| formula | system | functional | remark | minimum Al–O bond length [Å] | largest bond length d(Al–O) [Å] | Al–N bond length to the adsorbate [Å] |
|---|---|---|---|---|---|---|
| bare alpha-Al2O3 (0001) | surface Al atom (bonded to 3 O, and to N of the adsorbate; 0.5 Å above the adsorbate-free surface's top heavy atom) beside the adsorbed product of the step SiMe2(NMe2)2 → SiMe2(NMe2)* + NMe2*, surface coverage 0.73 nm⁻² | r2SCAN+rVV10 | the product may have lower forms | 1.75 | 1.78 | 1.82 |